DFT (r2SCAN) gives HfSi3O8 (C2/m) a calculated smallest direct gap of 4.120 eV.